[PBE] rhombohedral lithium niobate (R3c, rhombohedral), initial space group R3c: formation energy per atom = -2.6 eV per atom; vs experiment: formation enthalpy = -1365.2 kJ/mol (hexagonal, 298 K)
[PBE+D3(BJ)] tetragonal SnCuO2 (P4mm, tetragonal): formation energy per atom = -0.8 eV per atom
[PBE] Ge2ZrSnO6 (P4/mmm): formation energy per atom = -1.5 eV per atom
[SevenNet-l3i5 (machine-learned potential)] SnZrO3 (Pm-3m), started as Pm-3m: formation energy per atom = -2.3 eV per atom
[PBE+D3(BJ)] hexagonal ordered Zr0.5Ti0.5S2 (P-6m2, hexagonal): formation energy per atom = -1.3 eV per atom
[SevenNet-0 (machine-learned potential)] orthorhombic CoPtNi2 (Pmmm, orthorhombic): formation energy per atom = 0.0 eV per atom
[MACE-MPA-0 (machine-learned potential)] trigonal VTa2C3 (P-3m1, trigonal): formation energy per atom = -0.6 eV per atom
[SevenNet-0 (machine-learned potential)] trigonal Zn2GeO3 (P3m1, trigonal) (remark: doubtful: it includes the strain energy of another functional's geometry): formation energy per atom = -1.2 eV per atom
[PBE] monoclinic InGa3N2As2 (Pm, monoclinic): formation energy per atom = -0.1 eV per atom
[PBEsol] hexagonal Ir2GaPb (P-6m2, hexagonal): formation energy per atom = 0.1 eV per atom
[r²SCAN] orthorhombic Sr2HfTiO6 (Amm2, orthorhombic): formation energy per atom = -3.5 eV per atom
[LDA] Hf4TiSi5 (Immm) (remark: doubtful: it includes the strain energy of another functional's geometry): formation energy per atom = -0.6 eV per atom
[PBE] monoclinic ordered Si2.5Ge0.5P4 (Pm, monoclinic): formation energy per atom = 0.1 eV per atom
[PBE] tetragonal Ni3BSi (I4/mcm, tetragonal): formation energy per atom = -0.2 eV per atom
[PBE] LuCuNCl (P3m1) (remark: doubtful: it includes the strain energy of another functional's geometry): formation energy per atom = -1.0 eV per atom
[r²SCAN] rock-salt NaCl (Fm-3m): formation energy per atom = -2.1 eV per atom; vs experiment: formation enthalpy = -410.9 kJ/mol (rock salt (B1), 298 K)
[r²SCAN] orthorhombic YCu6Al6 (Immm, orthorhombic) (remark: doubtful: it includes the strain energy of another functional's geometry): formation energy per atom = -0.4 eV per atom
[PBE] Cd3SSe2 (P3m1): formation energy per atom = -0.6 eV per atom
[PBE+D3(BJ)] beta-quartz silica (remark: doubtful: it includes the strain energy of another functional's geometry): formation energy per atom = -2.8 eV per atom; vs experiment: SiO2 (phase not stated): formation enthalpy = -217.7 kcal/mol (298 K, crystalline)
[SevenNet-l3i5 (machine-learned potential)] Pt3NiGeSi3 (Pm): formation energy per atom = -0.6 eV per atom
[PBE+U] Na2BaMn6O14 (C2): formation energy per atom = -1.9 eV per atom
[r²SCAN] tetragonal ordered TiGe0.5Si0.5 (P4/mmm, tetragonal) (remark: doubtful: it includes the strain energy of another functional's geometry): formation energy per atom = -0.5 eV per atom
[PBE+D3(BJ)] Ga4Te3Se (P3m1): formation energy per atom = -0.4 eV per atom
[r²SCAN] tetragonal ordered ZnS0.5Se0.5 (P-4m2, tetragonal): formation energy per atom = -0.9 eV per atom